Computed values

DFT (r2SCAN) run on monoclinic sodium aluminum molybdate (NaAlMo₂O₈) (C2/c) finished: ρ = 3.66 g/cm3, ΔE vs. competing phases = -2 meV atom⁻¹, E_coh per atom = 5.63 eV atom⁻¹; vs expt.: density 3.638 g/cm³ (monoclinic, theoretical density from crystal structure)